Calculated properties

r2SCAN+rVV10 predicts that rhenium hexachloride in R-3 has an interband imaginary permittivity ε″ at 3 eV of 3.3 and an interband imaginary permittivity ε″ at 5 eV of 1.2. r2SCAN+rVV10 predicts that PdPtBi4 in P4/mmm has an interband imaginary permittivity ε″ at 3 eV of 12 and an interband imaginary permittivity ε″ at 5 eV of 8.8.